{"formula": "Li2AcUF8", "sg": "I-4, No. 82", "xc": "r2SCAN+U", "CBM effective mass [mₑ]": 0.63}
{"formula": "C2H3CuO2", "sg": "P2_1/m, No. 11", "xc": "r2SCAN+rVV10", "CBM effective mass [mₑ]": 1.20}
{"formula": "Na3Y2PuSe6", "sg": "C2/m, No. 12", "xc": "r2SCAN+rVV10", "CBM effective mass [mₑ]": 16.00}
{"formula": "RuSbAs", "sg": "Pmn21", "xc": "DFT-r2SCAN", "CBM effective mass [mₑ]": 0.74}
{"formula": "Li2ClF", "sg": "P4/nmm, No. 129", "xc": "DFT-r2SCAN", "CBM effective mass [mₑ]": 0.61}
{"formula": "Cs8Ga5H15", "sg": "Fd-3", "xc": "DFT-r2SCAN", "CBM effective mass [mₑ]": 2.60}
{"formula": "Li4FeO4", "sg": "P-1", "xc": "r2SCAN+U", "CBM effective mass [mₑ]": 3.40}
{"formula": "Sc4O4Se3", "sg": "Amm2, No. 38", "xc": "DFT-r2SCAN", "CBM effective mass [mₑ]": 0.19}
{"formula": "BaScHO2", "sg": "P3_221, No. 154", "xc": "DFT-r2SCAN", "CBM effective mass [mₑ]": 1.90}
{"formula": "NaPbAuS2", "sg": "P2/c, No. 13", "xc": "r2SCAN+rVV10", "CBM effective mass [mₑ]": 0.33}
{"formula": "C6H12O14P2Zn", "sg": "P-1", "xc": "r2SCAN+rVV10", "CBM effective mass [mₑ]": 4.10}
{"formula": "C14H11NO4", "sg": "C2/c", "xc": "r2SCAN+rVV10", "CBM effective mass [mₑ]": 2.60}
{"formula": "Li2Cu2O(SO4)2", "sg": "P42", "xc": "DFT-r2SCAN", "CBM effective mass [mₑ]": 8.90}
{"formula": "Ca2Pt3O8", "sg": "C2/m, No. 12", "xc": "DFT-r2SCAN", "CBM effective mass [mₑ]": 2.10}
{"formula": "MgPdPt2O6", "sg": "Cmmm, No. 65", "xc": "DFT-r2SCAN", "CBM effective mass [mₑ]": 2.50}
{"formula": "Cs2MnBr4Cl2", "sg": "I4/mmm", "xc": "r2SCAN+U+rVV10", "CBM effective mass [mₑ]": 1.50}